DFT results

SiO2 on the polar faces of GaN, Ga dangling bond (backed by three N) with Ge in place of the Ga (charge +2; 1.2 Å into the GaN from the interface at the Ga face (0001) of GaN; nearest its centre are Ge at 0.0 Å, N at 1.8 Å and N at 1.8 Å) in a stack / PBEsol on HSE06 geometries (remark: atoms' shifts narrowly missed their lab check; one small model of the interface) / initial-state Ga 2p binding-energy shift caused by the defect (one atom 3.0 Å from the defect's centre): 1.25 eV / initial-state Ga 2p binding-energy shift caused by the defect (mean over 2 atoms 3.2 Å from the defect's centre, the lower in value of 2 sorts there): 1.04 eV / initial-state Ga 2p binding-energy shift caused by the defect (mean over 2 atoms 3.2 Å from the defect's centre, the higher in value of 2 sorts there): 1.12 eV / initial-state Ga 2p binding-energy shift caused by the defect (one atom 3.3 Å from the defect's centre, the lower in value of 2 sorts there): 1.03 eV / initial-state Ga 2p binding-energy shift caused by the defect (one atom 3.3 Å from the defect's centre, the higher in value of 2 sorts there): 1.19 eV / initial-state O 1s binding-energy shift caused by the defect (one atom 3.4 Å from the defect's centre): 1.18 eV
HfO$_{2}$ on InGaZn$_{4}$O$_{7}$ (both amorphous), N on O's site with added H (charge 0; 6.8 Å into the amorphous InGaZn4O7 from the interface; nearest its centre are H at 0.5 Å, N at 0.5 Å and Ga at 2.0 Å) in a stack / PBEsol on HSE06 geometries (remark: atoms' shifts narrowly missed their lab check; one small model of the interface) / initial-state Ga 2p binding-energy shift caused by the defect (one atom 2.0 Å from the defect's centre): 0.04 eV / initial-state Ga 2p binding-energy shift caused by the defect (one atom 2.1 Å from the defect's centre): 0.06 eV / initial-state Zn 2p binding-energy shift caused by the defect (one atom 2.2 Å from the defect's centre): 0.11 eV / initial-state O 1s binding-energy shift caused by the defect (one atom 2.6 Å from the defect's centre): 0.04 eV / initial-state O 1s binding-energy shift caused by the defect (one atom 2.7 Å from the defect's centre): -0.06 eV / initial-state Ga 2p binding-energy shift caused by the defect (one atom 2.9 Å from the defect's centre): 0.11 eV